## hydroxylated anatase TiO2(001) surface (4.7 terminal OH/nm²), Cl atom (bonded to Mo, and to Ti of the surface) of intact adsorbed MoO2Cl2, coverage 0.78 per nm²
r2SCAN+rVV10 results
remark: the real surface's full reconstruction is left out
d(Cl–Mo): 2.50 Å
bond length between adsorbate Cl and surface Ti: 2.54 Å
height along the surface normal, measured from the adsorbate-free slab's topmost heavy atom: 0.9 Å

## bare Pt(111), Cl atom (in Cl3MoO; bonded to Mo) of the adsorbed product of the step MoOCl4 → MoOCl3* + Cl*, coverage 0.94 per nm²
r2SCAN+rVV10 results
remark: the program warned about the relaxation's electronic state; the product may have lower forms
d(Cl–Mo): 2.29 Å
height along the surface normal, measured from the adsorbate-free slab's topmost heavy atom: 4.2 Å

## bare monoclinic-phase HfO2 (-111) substrate, Cl atom (bonded to Mo; 2.4 Å above the adsorbate-free surface's top heavy atom) of intact adsorbed MoOCl4, coverage 0.76 per nm²
r2SCAN+rVV10 results
d(Cl–Mo): 2.28 Å